Simulation summary

SnGaAg2Sr (I4mm, No. 107) was studied in r2SCAN, where its a-axis length equals 4.659 angstrom and its c-axis lattice parameter equals 10.89 angstrom. Zr3InC (Pm-3m) was studied in PBEsol, where its DOS within ~0.4 eV of EF equals 0.533 states/eV per atom, its G_VRH equals 82.06 GPa, its E_VRH equals 206.8 GPa, its elastic constant C11 equals 282.7 GPa, its elastic constant C12 equals 73.91 GPa and its elastic constant C44 equals 69.80 GPa. BaAs (P-62m, No. 189) was studied in PET-OMat-S (machine-learned potential), where its G_VRH equals 15.57 GPa, its E_VRH equals 39.98 GPa, its elastic constant C11 equals 50.26 GPa, its elastic constant C12 equals 24.34 GPa, its elastic constant C13 equals 19.51 GPa and its elastic constant C33 equals 50.58 GPa. Within PBEsol, the (101) surface plane of ZnIr3Fe2 (P4/mmm, No. 123) (10.4-Å-thick slab) is found to have a ⟨dNN⟩ of 2.512 angstrom, a distance between the top and bottom atomic planes of the slab of 9.167 angstrom and a minimum interatomic distance of 2.384 angstrom. A neutral Ag-on-Ga antisite (Ag_Ga) in GaAgSr2 (P4/mmm, No. 123) (32-atom simulation cell, with respect to the elemental phases) was studied in r2SCAN, where its defect formation enthalpy ΔHf equals 0.22 eV. Ag substituting for Cu (Ag_Cu) (site 1 of 2) in Cu2RbFrTe2 (Cm, No. 8) (1/12 substitution) was studied in r²SCAN+rVV10 (remark: doubtful: it includes the strain energy of another functional's geometry), where its substitutional energy equals 0.09 eV. Within r2SCAN, Ge substituting for Sb (Ge_Sb) in AgLaSb (P63/mmc, No. 194) (1/12 substitution) is found to have an a-axis length of 4.697 angstrom, a c-axis lattice parameter of 17.02 angstrom, a mean distance between the dopant and its 3 nearest neighbours of 2.679 angstrom and a relative change in volume per atom of -0.940 %. Mo substituting for Fe (Mo_Fe) in CsCl-type FeSi (1/16 substitution) was studied in r2SCAN, where its DOS within ~0.4 eV of EF equals 0.241 states/eV per atom.